Computed values

Crystal, System, Functional, Remark, Result
W on Zn's site with added H near the interface of amorphous HfO2 on amorphous InGaZn4O7, 0.3 Å into the amorphous HfO2 from interface 1, hybrid DFT (HSE06), one site in one model; one charge is only metastable; the passivant doesn't stay bonded at the defect; includes a wider rearrangement of the stack; this method missed its lab check, "ε(+4/+3) − E_VBM, a-InGaZn4O7 3.67 eV"
Ga_Al defect near the interface between amorphous Al2O3 and the amorphous InGaZn4O7 beneath it, "distance to interface 2 = 1.8 Å, in a-Al2O3, O coordination number 5", hybrid DFT (HSE06), one site in one model; the glass itself may hold the carrier; involves a charge at which the stack's own anions bond to each other; not converged with the cell's size; this method missed its lab check, "ε(+2/0) − E_VBM, a-InGaZn4O7 0.64 eV; conduction band minimum of amorphous InGaZn4O7 minus the (+2/0) charge transition level 1.83 eV; ε(+2/0) − E_VBM, a-Al2O3 0.64 eV; conduction band minimum of amorphous Al2O3 minus the (+2/0) charge transition level 4.80 eV"